LiCr(CO3)2 (R-3) | DFT (r2SCAN) (remark: the magnetic order is undecided) | site magnetic moment (max.): 2.46 μB | magnetisation μ0M: 0.39 T | E(lowest non-FM order) − E(FM): 0.0 meV per magnetic atom
kalsilite (KAlSiO4) (P63) | DD-r2SCANH | minimum direct energy gap less the fundamental gap with the dielectric-dependent hybrid DD-r²SCANH: 0.09 eV
Cu2ZnO3 (F222) | r2SCAN+rVV10 | calculated density: 6.06 g/cm³
CsIrTe2 (R-3m) | DFT-PBE | calculated density: 7.64 g/cm³ | energy above the convex hull of competing phases: 65 meV/atom | energy of cohesion: 3.71 eV/atom
LiOsO4 (C2/m), compare: mixture | BEEF-vdW (remark: relaxed again to a volume 10% larger than its try's) | BEEF-vdW formation energy: -1.243 eV/atom | BEEF-vdW ensemble standard deviation of the formation energy: 0.223 eV/atom | spread in the energy relative to the mixture of competing phases: 25 meV/atom | proportion of ensemble members predicting it to be more stable than the competing-phase mixture: 0.0 %
NaNb3Se6 (P-62m) | DFT (r2SCAN) | calculated electronic band gap: 0.00 eV
dilead molybdate (Pb2MoO5) (C2/m) | r2SCAN+rVV10 | calculated density: 7.27 g/cm³ | energy above the convex hull of competing phases: 5 meV/atom | energy of cohesion: 5.12 eV/atom [experiment: density 7.1 g/cm³ (single crystal)]
Ti2CoIr (Fm-3m) | DFT (r2SCAN) | bulk modulus B: 202 GPa